compound, space group, system, functional, calculated direct band gap [eV]
Ag2ZnSnTe4, I-42m, -4.5% uniaxial strain along [001], HSEsol, 0.232
Ca2Mg4AsBi3, Cm, +1.2% uniaxial strain along [001], HSE06@PBE, 0.953